First-principles data

[optB88-vdW//rev-vdW-DF2] acetylacetonate loss Rh(acac)(CO)₂* → Rh(CO)₂* + acac* over Rh(211) carrying a preadsorbed H layer of 11.2 per nm², 1.78 nm² cell, acac: acetylacetonate (remark: the same calculation in rev-vdW-DF2 missed its lab check on clean surfaces' barriers): forward activation barrier from the adsorbed reactant = 0.40 eV, transition-state energy relative to the gas-phase reactant = -2.45 eV, transition-state energy relative to that on the clean surface, both referenced to the gas phase = 1.26 eV
[rev-vdW-DF2] reaction Ir(MeCp)(chd)* → Ir(MeCp)* + chd* on Ir(111) precovered with 5.6 NH per nm², 1.61 nm² cell, chd: 1,3-cyclohexadiene (remark: this method missed its lab check on clean surfaces' barriers; the layer has a lower arrangement that the search missed; the search may have missed a lower arrangement of the layer; a lower path, on which other bonds change too, may exist; DFT didn't follow the whole path): forward activation barrier from the adsorbed reactant = 1.91 eV, transition-state energy relative to the gas-phase reactant = 0.93 eV
[RPBE//rev-vdW-DF2] Ru(C₆H₆)(chd)* dissociation to Ru(C₆H₆)* + chd* on the (101̄1) surface of ruthenium, chd: 1,3-cyclohexadiene (remark: the path may rise further; only an estimate, as no saddle converged): forward activation barrier from the adsorbed reactant = 1.55 eV, transition-state energy relative to the gas-phase reactant = 1.41 eV